According to r²SCAN, CoRu<sub>3</sub>In (Cm, #8) has a shear elastic modulus of 88 GPa and a modulus of elasticity of 229 GPa.
According to r²SCAN, HgP<sub>2</sub> (P4<sub>3</sub>2<sub>1</sub>2, #96) has a shear elastic modulus of 33 GPa and a modulus of elasticity of 85 GPa.
At the r²SCAN level, Cs<sub>8</sub>Hg<sub>7</sub>RhH<sub>8</sub>F<sub>48</sub> (Cm, #8) shows a shear elastic modulus of 7 GPa and a modulus of elasticity of 19 GPa.
At the r²SCAN level, α-BaZn<sub>2</sub>P<sub>2</sub> shows a shear elastic modulus of 42 GPa and a modulus of elasticity of 104 GPa.